DD-RSH-CAM predicts that interstitial Al in HfO2 (space group Pca21) has a shortest Al–O bond length, q = -3 of 1.83 angstrom.